First-principles data

1. O in fcc Rh (at the Σ3 (111)[1-10] coherent twin STGB), at interstitial sites, 3.2 atoms nm⁻² of solute: LAK + Landauer transport (remark: the same calculation in r2SCAN missed its lab check on pure metals' clean boundaries; the solute hardly binds there; the solute's site lies off the boundary plane; may not be converged) change in specific resistance relative to the clean grain boundary 0.226 fΩ m², areal resistance 0.293 fΩ m², mean probability of electron backscattering at the interface 39.6 %, areal Landauer conductance 1.351 ×10¹⁵ S/m²
2. fcc Cu Σ11 (113)[1-10] symmetric tilt GB with Mo at the boundary, substitutional at Cu site, 3.14 solute atoms/nm²: r2SCAN + Landauer transport (remark: this method missed its lab check on pure metals' clean boundaries; what a magnetic solute adds depends strongly on the functional; the functionals differ on the solute's moment; may not be converged) change in specific resistance relative to the clean grain boundary 0.801 fΩ m², areal resistance 0.866 fΩ m², mean probability of electron backscattering at the interface 49.5 %, areal Landauer conductance 0.5716 ×10¹⁵ S/m²
3. Cu impurity in a Σ3(110) twist boundary of BCC Mo, substitutional at Mo site, 1.19 solute atoms/nm²: PBEsol + Landauer transport (remark: the same calculation in r2SCAN missed its lab check on pure metals' clean boundaries; may not be converged) change in specific resistance relative to the clean grain boundary 0.054 fΩ m², areal resistance 0.796 fΩ m², mean probability of electron backscattering at the interface 48.8 %, areal Landauer conductance 0.6132 ×10¹⁵ S/m²
4. Zn at the symmetric (10-11)[1-210] tilt GB in Ru (hcp), substitutional at Ru site, 2.53 solute atoms/nm²: PBEsol + Landauer transport (remark: the same calculation in r2SCAN missed its lab check on pure metals' clean boundaries; may not be converged) change in specific resistance relative to the clean grain boundary 0.265 fΩ m², areal resistance 0.549 fΩ m², mean probability of electron backscattering at the interface 47.0 %, areal Landauer conductance 0.8564 ×10¹⁵ S/m²
5. interstitial H at the Σ9 (221)[1-10] symmetric tilt grain boundary in CsCl-type NiAl, 4.06 solute atoms per nm²: r2SCAN + Landauer transport (remark: this method missed its lab check on pure metals' clean boundaries; a lower structure may exist; may not be converged) change in specific resistance relative to the clean grain boundary 0.020 fΩ m², areal resistance 1.14 fΩ m², mean probability of electron backscattering at the interface 54.7 %, areal Landauer conductance 0.4799 ×10¹⁵ S/m²
6. O impurity at an interstitial site in the Σ75 asymmetric GB of fcc Ir, θ = 52.2°, (3 -4 0)/(2 -11 10), site ranked 2 of 132 by stability with a machine-learned interatomic potential (1 = most stable), 0.9 solute atoms/nm²: LAK + Landauer transport (remark: the same calculation in r2SCAN missed its lab check on pure metals' clean boundaries) change in specific resistance relative to the clean grain boundary 0.013 fΩ m², areal resistance 0.629 fΩ m², average electron reflection coefficient, incident from the (3 -4 0) grain 55.9 %, average electron reflection coefficient, incident from the (2 -11 10) grain 55.2 %, areal Landauer conductance 0.8838 ×10¹⁵ S/m²
7. Cl on the Al site at the Σ3 (112)[11̄0] symmetric tilt grain boundary of CsCl-type RuAl, 1.15 solute atoms per nm²: r2SCAN + Landauer transport (remark: this method missed its lab check on pure metals' clean boundaries; may not be converged) change in specific resistance relative to the clean grain boundary 0.115 fΩ m², areal resistance 0.770 fΩ m², mean probability of electron backscattering at the interface 51.2 %, areal Landauer conductance 0.6647 ×10¹⁵ S/m²